DFT results

Formula & Space group & Case & Method & Computed minimum direct band gap [eV] \\
\hline
orthorhombic Al2BaSe4 & Cccm & in the BaAl2S4 lattice & DFT-r2SCAN & 3.378 \\